Q: What does PBEsol give for an yttrium atom occupying a scandium lattice site (site 1 of 2) in MnO<sub>3</sub>Sc in No. 185 (substituted fraction x = 1/6)?
A: The lattice parameter a is 5.839 Å, the c-axis lattice parameter is 11.23 Å, the average bond length at the dopant site (7 nearest neighbors) is 2.273 Å and the relative change in mean atomic volume is 2.081 %.